- hydroxylated ($\bar{1}$11) face of monoclinic-phase ZrO$_2$ bearing 4.5 bridging OH groups per square nanometer, F atom (bonded to Cl; accepting an H bond from O) of intact adsorbed ClF3, adsorbed at an areal density of 0.75/nm²: r2SCAN ΔSCF on r2SCAN+rVV10 geometries (remark: not checked against measurements; at best metastable, as a reacted form is lower) initial-state part of the F 1s shift (relative to F bonded to Cl in gaseous ClF3, 1.71 Å from its heavy neighbour) -0.11 eV
- amorphous In-Ga-Zn-O (In:Ga:Zn = 3:2:1), O atom (neighbours Ga at 1.87 Å (which has 5 O), Zn at 2.02 Å (4 O), Zn at 2.03 Å (5 O), In at 2.20 Å (6 O)), quenched structure 1, no defects, broadening of 1 eV, energy axis shifted so the ZnO peak matches experiment: r2SCAN with half a core hole (remark: not checked against measurements; a learned potential made the glass) oxygen K-edge photoabsorption cross section at peak 1 of 2 1.21 Mb, cross section at the 2nd of 2 maxima in the O K-edge NEXAFS 0.52 Mb
- rutile GeO$_2$, $\mathrm{Cu_{Ge}}$ center, M$_{tot}$ = 2 μ_B at q = -1, M$_{tot}$ = 1 μ_B at q = -2: DD-r2SCAN (remark: such values missed their lab check) emission FWHM at 0 K for electron capture in charge state -1 0.62 eV, PL band width W(0 K) for hole capture by the -2 state 0.60 eV
- an O vacancy near the interface of Al2O3 on cation-terminated In0.5Ga0.5As(001), 5.8 Å into the amorphous Al2O3 from interface 1, the upper cation-terminated (001) face of In0.5Ga0.5As against Al2O3, total charge 0, reaction: the O vacancy + H2 → 2 H on its cations: HSE (remark: one path at one site in one model; not checked against measurements) E$_{IS}$ − E(site⁰) − E(H$_2$, gas) 0.97 eV, saddle-point energy relative to the neutral site and H$_2$ at infinite separation 1.07 eV, E$_{FS}$ − E(site⁰) − E(H$_2$, gas) -0.90 eV
- a Si dangling bond (backed by two Si and one Ge) with B in place of the Si near the interface of HfO2/SiO2 on Si0.75Ge0.25(001) strained to Si, 0.5 Å into the Si0.75Ge0.25 from interface 1, the upper (001) face of Si0.75Ge0.25 against SiO2: HISS (remark: one site in one model; not checked against measurements) passivation reaction energy (negative if exothermic) exchanging atoms with α-rhombohedral B and Si (Fermi level at mid-gap of Si0.75Ge0.25) 0.84 eV
- amorphous In-Zn oxide (In:Zn = 1:5), O atom (neighbours Zn at 2.07 Å (which has 4 O), In at 2.11 Å (4 O), In at 2.12 Å (4 O), Zn at 2.23 Å (4 O); 2.32 Å from the defect) at an O vacancy (charge +2; the missing O was bonded to 3 In and 1 Zn; nearest metals In at 2.3 Å, In at 2.4 Å, In at 2.7 Å, Zn at 2.8 Å and Zn at 3.2 Å): r2SCAN with a full core hole (remark: such values missed their lab check; a learned potential made the glass) oxygen K-edge absorption threshold shift ΔE relative to the same atom in the absence of the defect -0.35 eV, shift in the center of gravity of the O K-edge absorption relative to the same atom without the defect -0.52 eV
- amorphous In-Ga-Zn-O (In:Ga:Zn = 5:1:6), H on metal at an O vacancy holding one H (charge -1; with two electrons trapped on metals): r²SCAN (remark: such values missed their lab check, which had only other elements; a learned potential made the glass; most sites may ionize in a larger cell; some sites aren't minima in HSE06; some sites include a lasting rearrangement of the glass; most sites are probably less stable than at charge +1) ²H C_Q magnitude (mean of 28 sites) 0.060 MHz, min abs(C_Q) for ²H over 28 sites 0.036 MHz, upper end of the range of ²H C_Q magnitudes at 28 sites 0.095 MHz, standard deviation (1σ) of the magnitude of the ²H quadrupolar coupling constant C_Q over 28 sites 0.017 MHz, mean magnitude of the nuclear quadrupole coupling constant C_Q of ²H over the 3 sites bonded to 2 In 0.053 MHz, mean absolute value of C_Q(H-2) over the 3 sites bonded to 1 In plus 1 Ga 0.070 MHz
- amorphous Ga-Zn mixed oxide with a molar Ga-to-Zn ratio of 1:2, O atom (bonded to 1 Ga and 3 Zn; 2.90 Å from the defect) at interstitial H (charge -1; as a hydroxyl; nearest metals Zn at 2.4 Å, Zn at 2.4 Å, Ga at 2.5 Å, Zn at 2.9 Å and Zn at 3.1 Å): r²SCAN (remark: not checked against measurements; a learned potential made the glass; metals trap two of the electrons, and in HSE06 such forms are almost never as stable as charge +1; includes a lasting rearrangement of the glass; without the cell's charged background, about 0.2 eV higher per unit of positive charge; with the core hole its sign may differ) O 1s binding energy shift without final-state effects, relative to the O average in the defect-free film 0.43 eV, defect-induced initial-state shift in the O 1s binding energy of the same atom 0.08 eV